Calculated properties

With r2SCAN+rVV10, we obtain for Ag1 Nb1 Te2 (Cm) a formation enthalpy of -0.32 eV/atom.

Calculations on Ag2 As1 Li1 Se4 (I-4) with r2SCAN+rVV10 yield a formation enthalpy of -0.32 eV/atom.

Calculations on C7H6N2O2S (Pna21) with r2SCAN+rVV10 yield a formation enthalpy of -0.06 eV/atom.

With r2SCAN, we obtain for Ti4Rh5In (P4/mmm) a formation enthalpy of -0.77 eV/atom.

Calculations on Cd1 O12 Pu3 Rb2 (P-1) with r2SCAN+U yield a formation enthalpy of -2.24 eV/atom.

With r2SCAN, we obtain for Ba1 O1 Sc2 Sn2 (P4/mmm) a formation enthalpy of -1.55 eV/atom.

With r2SCAN, we obtain for Ag1 Bi1 Pd2 (Fm-3m) a formation enthalpy of -0.19 eV/atom.

With r2SCAN, we obtain for Fe3Ni20B6 (Fm-3m) a formation enthalpy of -0.23 eV/atom.

Calculations on Pu1 Se2 (P4/nmm) with r2SCAN yield a formation enthalpy of -1.65 eV/atom.

With r2SCAN+rVV10, we obtain for Hg1 I8 Sr4 (Cm) a formation enthalpy of -1.73 eV/atom.

Calculations on ordered Ba0.5Sr0.5Au2 (P6/mmm) with r2SCAN yield a formation enthalpy of -0.80 eV/atom.

With r2SCAN+rVV10, we obtain for C11H18Cl3N3O3 (Pc) a formation enthalpy of -0.35 eV/atom.

Calculations on delafossite KErSe2 with r2SCAN+rVV10 yield a formation enthalpy of -2.05 eV/atom.

With r2SCAN+rVV10, we obtain for K3 Pr1 Te6 Tm2 (C2/m) a formation enthalpy of -1.64 eV/atom.

With r2SCAN+U, we obtain for Cu1 F6 Pb1 Pd1 (C2) a formation enthalpy of -1.89 eV/atom.

With r2SCAN, we obtain for Cu4 Fe1 Zn5 (P4/mmm) a formation enthalpy of -0.08 eV/atom.